r2SCAN+rVV10 run on P-3m1 ZrS2(0001) on P63/m Ba4Ta2O9(0001) finished: work of separation = 0.32 J/m^2, closest atomic contact across the interface = 3.27 Å, potential step due to the interface dipole = 2.25 eV
r²SCAN run on Sn substituting for Ga at the Pd(001)/GaAs(001) interface, at a coverage of 1.56 × 10¹⁴ atoms cm⁻² (remark: a lone dopant may differ; an idealized interface; this method failed its lab check on Si and Ge) finished: electron Schottky barrier height = 0.56 eV, p-type Schottky barrier height = 0.40 eV
r²SCAN run on Sn in place of Si at the interface of WSi2(110) on Si(001), 1.12×10¹⁴ per cm² (remark: an idealized interface; this method failed its lab check) finished: interface segregation energy E_seg with respect to bulk Si = -0.48 eV, dopant energy at the interface relative to that in bulk WSi2 = -2.21 eV, partition energy in WSi2 relative to Si = 1.73 eV, n-SBH shift relative to the undoped interface = -0.04 eV
r2SCAN+rVV10 run on P-3m1 Ge2Sb2Te5(0001) on P-1 CaGe2O5(10-1) finished: work of separation = 0.38 J/m^2, closest atomic contact across the interface = 2.75 Å, potential step due to the interface dipole = 0.93 eV
HSE06+SOC run on junction between In0.4375Al0.4375Ga0.125As0.0625Sb0.9375 and GaSb, pseudomorphic on GaSb(001) finished: CBO (GaSb − In0.4375Al0.4375Ga0.125As0.0625Sb0.9375) = -0.257 eV, VBO (In0.4375Al0.4375Ga0.125As0.0625Sb0.9375 − GaSb) = -0.102 eV, computed band gap Eg of In0.4375Al0.4375Ga0.125As0.0625Sb0.9375 = 0.949 eV, computed band gap Eg of GaSb = 0.589 eV
r2SCAN+rVV10 run on MgTe2(100) (Pa-3) on top of BaNiF6(10-10) (R-3m) finished: work of separation = 0.95 J/m^2, closest atomic contact across the interface = 1.91 Å, potential step due to the interface dipole = -2.01 eV
r2SCAN+rVV10 with HSE06 band edges run on P63mc BeO(10-10) on R-3c Ga2O3(10-11) finished: VBO (BeO − Ga2O3) = 0.33 eV, CBO (BeO − Ga2O3) = 5.29 eV
r²SCAN run on a-SiO2/mostly crystalline HfO2 interface with a 50/50 Ga/Po mixed-oxide layer (remark: a learned potential made the glass) finished: thickness increment Δt = 2.621 Å, energy per cation relative to the crystalline oxide = 0.106 eV
r2SCAN+rVV10 with HSE06 band edges run on Ba2ZnAs2(010) (Ibam)/SrZnO2(101) (Pnma) junction finished: VBO (Ba2ZnAs2 − SrZnO2) = 2.61 eV, CBO (Ba2ZnAs2 − SrZnO2) = -0.13 eV
r2SCAN with HSE06 band edges run on Ca2In on GaAs(001) (remark: this method failed its lab check) finished: n-SBH = 0.06 eV, p-SBH = 1.17 eV
r2SCAN with hybrid band edges run on amorphous Al0.5Hf0.5O1.27N0.32 on GaN (remark: a learned potential made the glass) finished: hole injection barrier = 0.541 eV
r2SCAN+rVV10 run on La2SiO5(010) (P2_1/c) on top of HfN(100) (Fm-3m) (remark: this method missed its lab check) finished: out-of-plane static permittivity of the film's bulk crystal = 14.5, ion-clamped dielectric constant of the film's bulk crystal perpendicular to the film plane = 3.65
r2SCAN with HSE06 band edges run on YIn3 contact on SiGe(100) (remark: this method failed its lab check) finished: n-SBH = 0.38 eV, p-SBH = 0.65 eV
r2SCAN+rVV10 with HSE06 band edges run on Si2N2O(110) (Cmc2_1)/AlP(110) (F-43m) junction finished: VBO (Si2N2O − AlP) = -1.33 eV, CBO (Si2N2O − AlP) = 3.06 eV
r²SCAN run on 4H-SiC covered by Al0.5Zr0.5O1.5N0.17 (remark: a learned potential made the glass) finished: density of the insulating layer = 4.317 g/cm3, electronic dielectric constant of the gate insulator = 3.955
r2SCAN+rVV10 run on Si(110) (Fd-3m)/AgAlS2(110) (I-42d) junction (remark: this method missed its lab check) finished: VBO (Si − AgAlS2) = 1.45 eV, CBO (Si − AgAlS2) = -0.33 eV
r2SCAN+rVV10 with HSE06 band edges run on NiSi(001) (Pnma)/RbAlF4(001) (P4/mbm) (remark: this method failed a lab check: a barrier's change between two metals on one substrate) finished: n-SBH = 5.99 eV, p-SBH = 3.67 eV
r2SCAN+rVV10 with HSE06 band edges run on P-3m1 Sc2C(10-10) on I4/mmm Ca4Bi2O(001) (remark: this method failed a lab check: a barrier's change between two metals on one substrate) finished: n-SBH = 0.28 eV, p-SBH = 0.65 eV
HSE06+SOC run on junction between Si0.15625Ge0.84375 and Si0.40625Ge0.59375, pseudomorphic on Ge(001) finished: CBO (Si0.40625Ge0.59375 − Si0.15625Ge0.84375) = -0.272 eV, VBO (Si0.15625Ge0.84375 − Si0.40625Ge0.59375) = 0.138 eV, computed band gap Eg of Si0.15625Ge0.84375 = 0.844 eV, computed band gap Eg of Si0.40625Ge0.59375 = 0.710 eV
r2SCAN with HSE06's opening run on amorphous SiO2/largely crystalline HfO2 with an oxide layer of 75% Rb and 25% Nb (remark: a learned potential made the glass) finished: computed bandgap (slab calculation) = 4.002 eV
r2SCAN+rVV10 run on Sc2Te3(001) (Fddd) on top of SnF4(001) (I4/mmm) finished: work of separation = 0.60 J/m^2, closest atomic contact across the interface = 1.85 Å, potential step due to the interface dipole = -2.15 eV
r2SCAN+rVV10 with HSE06 band edges run on KPrO2(0001) (R-3m)/SrTa4O11(11-20) (P6_322) junction (remark: 4f levels left out) finished: VBO (KPrO2 − SrTa4O11) = 1.85 eV, CBO (KPrO2 − SrTa4O11) = 1.97 eV
r2SCAN+rVV10 run on Pnma GeSe(100) on Fm-3m MgO(100) finished: work of separation = 0.46 J/m^2, closest atomic contact across the interface = 3.00 Å, potential step due to the interface dipole = 0.02 eV
r2SCAN+rVV10 run on NbN(100) (Fm-3m) on top of TaSb2(001) (C2/m) finished: work of separation = 2.24 J/m^2, closest atomic contact across the interface = 2.01 Å, contact potential difference = -0.53 eV